First-principles data

GGA-PBEsol predicts that the band of the antisymmetric C-H stretch of CH3 bonded to N (the lower in wavenumber of 2 such; 7 modes per cell) at the reacting site after the step O-H* + Mo(NMe2)4 → O-Mo(NMe2)3* + HNMe2 on α-cristobalite SiO2(101) slab bearing 4.9 single silanols (≡Si-OH) per square nanometer of surface (1.6 nm² surface cell) (remark: not checked against measurements; the product may have lower forms; rough, from few k-points) has an infrared intensity (per cell, summed over both in-plane directions) of 120 km/mol.

HSE gives a H–Cl defect pair (H_i–Cl_O) in baddeleyite (zirconium(IV) oxide) (charge +1, spin 1/2, on the O site with 3 Zr at a mean 2.09 Å, about C1 symmetry, nucleus: Zr with 6 O at 2.11 to 2.27 Å and 1 Cl at 2.44 Å, with the most spin) (remark: hardly checked against measurements for such a metal; this charge is never the stable one; much of the isotropic part may be the PAW potential's error; the isotropic part is numerically unsure by about 3 MHz; the orbital term is left out, and may be large; the isotropic part lacks core polarization) an isotropic ⁹¹Zr hyperfine coupling a of 83.4 MHz.

rev-vdW-DF2 predicts that one hydrogen atom incorporated in gamma-phase TiAl at the aluminum lattice site 2.7 Å below the (110) surface terminated by aluminum (indices of the four-atom cell, H sits at the side of the vacancy, whose formation is included) (remark: this method missed its lab check on pure metals) has a substitution energy (H taken from gaseous ½ H2, Al returned to solid Al) of 2.06 eV and a segregation energy (from the like site 5.5 Å deep, negative if this site is favored) of 0.07 eV.

HSE06 on r2SCAN geometries predicts that an O atom (bonded to 4 In; 3.21 Å from the defect) at interstitial H (charge +1; as a hydroxyl; nearest metals Zn at 2.5 Å, In at 2.5 Å, In at 2.8 Å, In at 2.9 Å and Ga at 2.9 Å) in a-InGaZnO (In:Ga:Zn = 3:1:2) (remark: such values missed their lab check; a learned potential made the glass) has a quadrupole coupling C_Q of ¹⁷O of -1.69 MHz.

ωB97M-V/SMD//B3LYP-D4 gives the aqueous cleavage of the Sn-O bond of Sn(OH)3-OIn(OH)2(H2O) (a cluster model of an oxide of In, Ga, Zn or Sn, such as IGZO or ITO) by HF with H3O⁺ (pathway with the new ligand coordinating to the metal first, 3 additional explicit waters, preformed etchant complex at 1 mol/L) (remark: this method missed its lab check; in ωB97M-V/SMD it lies below a neighboring minimum, so is no barrier from that side; includes the metal's uptake of water; the metal may hold too few waters; forms with a further bridge, which can be much lower, were left out) a Gibbs energy of the second transition state relative to the separated reactants (2 H transfers, 25 °C) of -136.6 kJ/mol.

HSE06 on r2SCAN geometries predicts that a Zn atom (bonded to 4 O; 3.40 Å from the defect) at an O vacancy with one H 2.1 Å away (charge -1; as H on metal; the missing O was bonded to 1 Ga and 3 Zn; the metals nearest to the vacant site are Ga at 1.5 Å, Zn at 1.7 Å, Zn at 1.8 Å, Zn at 2.0 Å and Zn at 3.3 Å) in a-InGaZnO (In:Ga:Zn = 1:1:2) (remark: such values missed their lab check; a learned potential made the glass; it may ionize in a larger cell; metals trap two of the electrons, and in HSE06 such forms are almost never as stable as charge +1) has a quadrupole coupling C_Q of ⁶⁷Zn of -31.0 MHz.

PBEsol on rescaled r2SCAN geometries predicts that one additional C atom incorporated in an amorphous Ti35Si22N43 matrix (single-cell result, rate-determining transition state of the easiest path percolating through the periodic cell, local environment Si 1.87, Ti 1.97, Ti 1.98 Å, without zero-point energy) (remark: not checked against measurements; a site's energy may be too low, if the glass itself settled; a cell of the glass isn't fully settled; the settled glass's own saddles weren't calculated, which makes the barrier unsure; a most stable site has a host atom moved to another place, and a lower one may have been missed; for H in metallic glasses such barriers are mostly above the measured ones; a learned potential made the glass) has an activation energy of diffusion of 1.75 eV.

r2SCAN ΔSCF on r2SCAN+rVV10 geometries gives a C atom (in C4H10AlO; bonded to 3 H and C) of reacted AlMe2(OiPr) (split into C4H10AlO (on Cu and O) and CH3 (on O)) on bare Cu2O(111) (coverage 0.81 per nm²) (remark: its lab check passed, but had no case like this; another termination may be more stable; the surface is metastable, as it has a lower form; includes a rearrangement of the slab; other products may be lower) a core-level C 1s binding energy (from the vacuum level of the adsorbate-free surface, calibrated to one measured line) of 290.12 eV.

ωB97M-V/SMD//B3LYP-D4 predicts that Al–N bond cleavage in AlCl2(H2O)-NHAl(OH)2(H2O) (a cluster model of AlN) by F⁻ in aqueous solution (3 additional explicit waters, etchant concentration 1 mol/L, via initial coordination of the entering group to the metal) (remark: this method missed its lab check; the metal has fewer neighbors than in many solids, so may react far more easily than its film; the metal may hold too few waters; ωB97M-V's barriers on metals are below measured ones; forms with a further bridge, which can be much lower, were left out) has a gas-phase electronic part of the Gibbs energy barrier at 25 °C of -10.0 kJ/mol, a continuum solvation part of the Gibbs energy barrier at 25 °C of 82.5 kJ/mol, a zero-point part of the Gibbs energy barrier at 25 °C of -10.5 kJ/mol, a thermal enthalpy part of the Gibbs energy barrier at 25 °C of 1.3 kJ/mol and an entropic (-TΔS) part of the Gibbs energy barrier at 25 °C of -5.3 kJ/mol.

ωB97M-V//ωB97X-D3(BJ) predicts that the gas-phase dissociation La(OH)(OiPr)2⁻ → La(OH)(OiPr) + OiPr⁻ (remark: not checked against measurements) has a dissociation energy at 0 K of 3.37 eV.

DD-r2SCAN predicts that a vacancy–W defect pair (V_Zn–W_In) in InGaZnO4 (indium gallium zinc oxide) (space group P2/m) (ordered-cation cell, In site, coordination number 6 (O), d_avg = 2.19 Å, M = 1 μB (q = +2), M = 0 μB (q = +1)) (remark: the carrier changes its orbital on the way; such barriers missed their lab check, and real ones can be far lower) has a classical capture barrier from the configuration-coordinate curves (electron capture at charge +2) of 0.56 eV, a Marcus capture barrier (electron capture at charge +2) of 0.48 eV and a Marcus capture barrier (hole capture at charge +1) of 0.02 eV.

RPBE//r2SCAN+rVV10 predicts that the etch step NF3(g) → 2 F (each on 1 Ti) + NF (on 1 O), with the surface's Ti-O and Ti-O parted (NF3 breaking its N-F bond) on pristine anatase TiO2(001) (1.28 nm² supercell) (remark: not checked against measurements; the surface is metastable, as it has a lower form) has an activation barrier (from the adsorbed state) of 0.34 eV, a transition-state energy (relative to the separated reactants) of 0.57 eV, a reverse barrier of 5.04 eV and an overall barrier (largest rise from any state to a later one) of 0.57 eV.

collision-limit rate theory on ωB97M-V//ωB97X-D3(BJ) gives TaH3F2 + AlH3 → TaH4F + AlH2F (gas-phase ligand exchange) (remark: not checked against measurements; no saddle was found, and the real rate may be far lower; the pair may be trapped as a complex) a log10 of an upper bound on the reaction probability per collision (100 °C, high-pressure limit) of -4.6, a log10 of an upper bound on the reaction probability per collision (200 °C, high-pressure limit) of -3.3, a log10 of an upper bound on the reaction probability per collision (300 °C, high-pressure limit) of -2.5 and a log10 of an upper bound on the reaction probability per collision (400 °C, high-pressure limit) of -1.9.

harmonic transition-state theory on r2SCAN+rVV10//rev-vdW-DF2 gives the elementary step NiCl2* → NiCl* + Cl* on δ-phase Ni2Si(100) in the b < a < c axis setting (Ni termination) with H pre-adsorbed at 11.5 per nm² (supercell area of 1.05 nm²) (remark: the same calculation in rev-vdW-DF2 missed its lab check on clean surfaces' barriers) a log10 of the forward rate constant in s⁻¹ (200 °C) of 8.8, a log10 of the forward rate constant in s⁻¹ (300 °C) of 9.6, a log10 of the forward rate constant in s⁻¹ (400 °C) of 10.1 and a log10 of the reaction probability per collision from the gas (300 °C, if the layer doesn't block it) of 0.0.

RPBE//rev-vdW-DF2 gives the reaction Zr(CH3O)(MeCp)2(CH3)* + H* → Zr(CH3O)(MeCp)(CH3)* + MeCpH* on Si-terminated ZrSi2(021) (axes c < a < b) (MeCpH: 1-methylcyclopentadiene) (remark: this method puts whole depositions too far uphill) a reaction energy (each species adsorbed separately) of 0.47 eV.

r²SCAN predicts that Cr diffusion by exchange with a vacancy in RuSi (ruthenium monosilicide) (space group Pm-3m) (substitutional on the Ru site, paired with V_Ru) (remark: not checked against measurements; an upper bound; sensitive to the numerical settings; activation energies built on it missed their lab check) has a migration barrier (in all three dimensions) of 3.68 eV and a top of the highest hop in which the guest moves (above the lowest guest-vacancy pair) of 3.02 eV.

r²SCAN gives the recoil ejection of MgF4 from the surface of F-modified MgO(100) (O → 2 F, 11.4 per nm²), initially bare (MgF4 with its shared ligands kicked outward normal to the surface, its Mg bonded to 1 surface F atoms and its F atoms making 7 bonds to surface Mg, Mg 0.45 Å under the uppermost atom, 1.41 nm², 0 K) a length of its Mg-F bond to the surface (before the kick) of 1.96 Å, a mean length of its F-Mg bonds to the surface (before the kick) of 2.03 Å, a mean Mg-F bond length within the group (before the kick) of 1.94 Å, a total Bader charge of the group (before the kick) of -1.74 e, a Bader charge of the kicked Mg (before the kick) of 1.71 e and a mean Bader charge of the F bonded to it (before the kick) of -0.88 e.

GGA-PBEsol predicts that Ru_Cu at the θ-CuAl2(001)/TiN(001) CSL interface with Al termination of the θ-CuAl2 (one solute per 0.72 nm² of interface, lattice-matched at 1:4 surface cells with a 0° twist, mismatch strain of 0.3% and 0.3% taken up by TiN) (remark: the same calculation in r2SCAN missed its lab check; an idealized interface, with no sites tried inside the TiN) has a Rice-Wang change in the work of separation per solute atom (negative if embrittling) (solute on the TiN fracture surface) of 5.99 eV.

PBEsol on HSE06 geometries gives a Ti–Mg defect pair (Ti_Al–Mg_Al) in w-aluminium nitride (charge +1, spin 1/2, about Cs symmetry, nucleus: Al with 4 N at 1.87 to 1.91 Å, 1.91 Å from the atom with the most spin) a quadrupole coupling eQVzz/h of ²⁷Al of 4.34 MHz and a net spin on the atom (in its Voronoi cell) of 0.002 electrons.

optB88-vdW on rev-vdW-DF2 geometries gives an ordered monolayer of the alcohol C8H18O (R-OH → RO* + ½ H2, R = octyl) on Ir(111) (clean surface) (4.49 × 10¹⁴ molecules/cm², 2 per cell) (remark: this kind of calculation missed its lab check; such changes were mostly too negative; noisy by about 0.05 eV) a change in work function on coating of -1.00 eV.

RPBE at r2SCAN's lattice gives a P–B defect pair (P_Si–B_C) in 4H-carborundum (space group P6_3mc) (4H polytype, charge 0, C3v symmetry, atom: the defect's B, with 1 P and 3 Si as neighbours) a single-atom (Einstein) wavenumber (stiffest axis, with all other atoms held) of 814 cm-1.

r2SCAN + T-matrix and Boltzmann transport gives a La substitutional on Be (La_Be) in wurtzite beryllium monoxide (space group P6_3mc) (charge state +1, free-carrier scattering neglected, defect concentration 1 × 10²⁰ cm⁻³, directionally averaged) (remark: this method missed its lab check on dopants that give free carriers) a lattice thermal conductivity at 300 K (with only the defect's mass change) of 182 W/(m K).

HSE gives a Bi substitutional on B (Bi_B) in cubic boron monoarsenide (space group F-43m) (energetically preferred configuration in each charge state) (remark: not checked against measurements) an isotropic principal value of the elastic dipole (positive if it expands the crystal) (charge +1, Fermi level at the valence band top) of 25.9 eV.

r²SCAN predicts that a Zn atom (bonded to 4 O; 2.97 Å from the defect) at an O vacancy holding one H (charge -1; as H on metal; the missing O was bonded to 3 In and 1 Zn; nearest metals In at 1.6 Å, In at 2.0 Å, Zn at 2.3 Å, In at 2.7 Å and In at 3.6 Å) in amorphous In-Zn-O with In:Zn = 1:3 (remark: not checked against measurements; a learned potential made the glass; it may ionize in a larger cell; metals trap two of the electrons, and in HSE06 such forms are almost never as stable as charge +1; without the cell's charged background, about 0.2 eV higher per unit of positive charge; with the core hole its sign may differ) has an initial-state Zn 1s binding-energy shift (relative to its element's mean in the defect-free film) of -0.10 eV and an initial-state Zn 1s binding-energy shift (relative to the same atom without the defect) of -0.03 eV.